Calculated properties

Calculations on trigonal YbI2 (ytterbium(II) iodide) in P-3m1 with r2SCAN+rVV10 yield a layer electron affinity of 2.68 eV, a layer thickness between outermost nuclei of 3.59 Å, a layer strain when freed of 0.0 %, a layer spacing in the crystal of 6.98 Å and a shortest contact between layers of 4.25 Å.
Calculations on monoclinic IrBr3 (iridium(III) bromide) in C2/m with r2SCAN+rVV10 yield a layer electron affinity of 3.92 eV, a layer thickness between outermost nuclei of 2.79 Å, a layer strain when freed of 0.0 %, a layer spacing in the crystal of 5.99 Å and a shortest contact between layers of 3.76 Å.
With r2SCAN+rVV10, we obtain for monoclinic PtSeO3 in P21/m a layer electron affinity of 3.26 eV, a layer thickness between outermost nuclei of 3.92 Å, a layer spacing in the crystal of 5.25 Å and a shortest contact between layers of 2.88 Å.
With r2SCAN+rVV10, we obtain for triclinic C9H16DyNaO9 in P-1 (remark: 4f levels left out) a layer electron affinity of 1.12 eV, a layer thickness between outermost nuclei of 9.11 Å, a layer spacing in the crystal of 8.29 Å and a shortest contact between layers of 2.16 Å.
With r2SCAN+rVV10, we obtain for tetragonal Cu2WSe4 (copper tungsten selenide) in I-42m a layer electron affinity of 3.96 eV, a layer thickness between outermost nuclei of 2.81 Å, a layer strain when freed of 0.0 %, a layer spacing in the crystal of 5.40 Å and a shortest contact between layers of 3.78 Å.
With r2SCAN+rVV10, we obtain for rhombohedral TlSbO3 in R-3 a layer electron affinity of 2.50 eV, a layer thickness between outermost nuclei of 5.27 Å, a layer strain when freed of -0.4 %, a layer spacing in the crystal of 7.02 Å and a shortest contact between layers of 3.54 Å.
Calculations on monoclinic C8H12N2NiO4S2 in P21 with r2SCAN+rVV10 yield a layer electron affinity of 2.15 eV, a layer net moment of 2 μB per formula unit, a layer thickness between outermost nuclei of 9.68 Å, a layer spacing in the crystal of 9.74 Å and a shortest contact between layers of 2.53 Å.
Calculations on monoclinic BiSbTe3 in P2/m with r2SCAN+rVV10 yield a layer electron affinity of 4.29 eV, a layer thickness between outermost nuclei of 7.50 Å, a layer spacing in the crystal of 10.42 Å and a shortest contact between layers of 3.87 Å.
With r2SCAN+rVV10, we obtain for rhombohedral TcLi2I6 in R-3 a layer electron affinity of 5.11 eV, a layer thickness between outermost nuclei of 3.23 Å, a layer strain when freed of 0.0 %, a layer spacing in the crystal of 6.63 Å and a shortest contact between layers of 4.11 Å.
With r2SCAN+rVV10, we obtain for rhombohedral As2Te2Se in R-3m a layer electron affinity of 4.06 eV, a layer thickness between outermost nuclei of 6.59 Å, a layer strain when freed of -0.3 %, a layer spacing in the crystal of 9.85 Å and a shortest contact between layers of 3.99 Å.
With r2SCAN+rVV10, we obtain for CmSeI in Pmmn a layer electron affinity of 4.05 eV, a layer thickness between outermost nuclei of 6.83 Å, a layer spacing in the crystal of 8.86 Å and a shortest contact between layers of 4.17 Å.
With r2SCAN+rVV10, we obtain for monoclinic C4H5GdN2O7S in P21/c a layer electron affinity of 0.21 eV, a layer net moment of 7 μB per formula unit, a layer thickness between outermost nuclei of 12.50 Å, a layer spacing in the crystal of 10.57 Å and a shortest contact between layers of 2.17 Å.